Calculated properties

Compound	Symmetry	System	Functional	Remark	Result	experiment
Al$_{4}$Sr	I4/mmm, tetragonal	In$_{Al}$ (4-fold site), 1 out of 20	PBEsol	-	energy of substitution 0.00 eV	-
NaCl-type CeTe(001) surface	-	12.5 Å slab	PBEsol	-	work function φ 3.12 eV	-
CoFe	Pm-3m	(110) surface, 11.9 Å film	PBE	-	magnetic moment per atom 2.22 Bohr magnetons per atom	-
Te2S	C2	As substituting for Te, 1 in 16	PBEsol	-	energy of substitution 0.20 eV	-
ordered Mg$_{0.5}$Zn$_{0.5}$	P6$_{3}$/mmc, hexagonal	Al$_{Zn}$, doped with 5.56% aluminum	PBE	-	density of electronic states g(E) within roughly 0.4 eV on either side of the Fermi level 0.328 states/eV per atom	-
CuPt-ordered Al$_{0.5}$Ga$_{0.5}$As	R3m, rhombohedral	neutral As$_{Al}$, 28-atom cell, μ$_{i}$ = μ$_{i}$(pure element)	r²SCAN	doubtful: it includes the strain energy of another functional's geometry	defect formation enthalpy ΔH$_{f}$ 2.66 eV	-
Pt$_{2}$SnS$_{2}$Te$_{3}$Se	-	two-dimensional structure	r²SCAN	doubtful	ionization potential 5.56 eV	-
CdSiCTe	R3m, rhombohedral	-	PBEsol	-	lowest ω$_{opt}$(Γ) (< 0 if imaginary) 65.93 cm⁻¹	-
ordered Cd$_{0.6}$Zn$_{0.4}$Se$_{0.8}$Te$_{0.2}$(010) surface	Cm, monoclinic	4.3 Å slab	PBE+D3	-	ionization potential 5.64 eV	-
α-LiSiNO(100) surface	-	13.1 Å slab	PBE	-	conduction band minimum below the vacuum level 2.37 eV	-
C	-	two-dimensional structure	GFN1-xTB (tight binding)	-	calculated HOMO-LUMO energy gap ΔE$_{HL}$ 0.000 eV	-
SrLiSb(010) surface	Pnma, orthorhombic	9.5 Å slab	PBEsol	-	conduction band minimum below the vacuum level 1.93 eV	-
GeSi7	Pm	-	MACE-MPA-0 (machine-learned potential)	-	formation enthalpy 0.01 eV atom⁻¹	-
Heusler Co$_{2}$MnSb(110) surface	Fm$\bar{3}$m, cubic	4.2 Å slab	r²SCAN+rVV10	-	magnetic moment per atom 1.74 Bohr magnetons per atom	-
sphalerite (ZnS)	-	-	LDA	-	cell parameter a 5.294 angstrom	a = 5.4 Å (sphalerite)
ordered Ge$_{1.5}$Si$_{1.5}$N$_{4}$	Pm, monoclinic	-	PBEsol	-	calculated largest energy gap near the Fermi level 3.145 eV; calculated HOMO-LUMO energy gap ΔE$_{HL}$ 3.145 eV	-